DFT results

GGA-PBEsol predicts that cesium vanadium selenide (CsVSe3) (space group No. 20) has a ΔH_f of -0.89 eV/atom.

r2SCAN meta-GGA predicts that Zr3In2Al intermetallic (space group No. 123) has an electronic density of states near the Fermi level (within about 0.4 eV) of 0.643 states/eV per atom, a VRH shear modulus G of 56.81 GPa, a Hill-averaged Young's modulus of 144.0 GPa, an elastic constant C11 of 172.4 GPa, an elastic constant C12 of 65.50 GPa and an elastic constant C13 of 74.08 GPa.

r2SCAN meta-GGA gives the (100) surface of Ruddlesden-Popper Ba2ZrO4 (space group I4/mmm) (10.4 Å film) a calculated band-gap energy of 3.09 eV.

MS-PBEl predicts that the (001) surface of hafnium gold sulfide (Hf4AuS8) (space group No. 216) (5.2 Å thick film) has a work function of 3.79 eV.

r2SCAN+D3(BJ)-ATM predicts that the (11-20) surface of InGa3AsSb3 (space group No. 160) (10.8 Å thick film) has a surface formation energy of 0.55 J m-2.

r2SCAN+rVV10 predicts that a neutral cobalt vacancy (V_Co) (site 4 of 7) in Co13Ni3 intermetallic (space group No. 38) (Ni-rich environment, 32 atoms per supercell) (remark: doubtful: it includes the strain energy of another functional's geometry) has a formation enthalpy of 1.89 eV.

r2SCAN meta-GGA gives a neutral La-on-Nb antisite in La2NbO5 (space group I4/m) (32-atom cell) an average outward movement of the atoms coordinating the defect site of 0.096 Å and a displacement d_max of the most displaced host atom of 0.925 Å.

r2SCAN meta-GGA predicts that a neutral palladium-on-scandium antisite defect (Pd_Sc) in Sc2PdCu intermetallic (space group No. 225) (32 atoms/cell) has an average outward movement of the atoms coordinating the defect site of 0.087 Å and a displacement d_max of the most displaced host atom of 0.158 Å.